Simulation summary

According to LDA, WMoSe2Te2 (Pmn2_1) (remark: doubtful: it includes the strain energy of another functional's geometry) has a ΔH_f of -0.35 eV per atom.

According to PBEsol, PtSeTe (P3m1) has a ΔH_f of -0.40 eV per atom.

According to RPBE, PtNiSi2 (Pmn21) (remark: doubtful: it includes the strain energy of another functional's geometry) has a ΔH_f of -0.55 eV per atom.

According to PBE+D3(BJ), a 2D sheet of Mo3SnTe8 (Pm) (1L nanosheet) has a ΔH_f of -0.06 eV per atom.

At the r²SCAN+rVV10 level, TaVMo8Ge3Si3 (C2) (remark: doubtful: it includes the strain energy of another functional's geometry) shows a ΔH_f of -0.31 eV per atom.

According to r²SCAN, BiSi2NbO8 (I-4m2) has a ΔH_f of -2.54 eV per atom.

According to PBE, CdTiPAs (R3m) (remark: doubtful: it includes the strain energy of another functional's geometry) has a ΔH_f of -0.22 eV per atom.

At the r²SCAN level, Hf2Ti2NbC4N (Imm2) shows a ΔH_f of -1.19 eV per atom.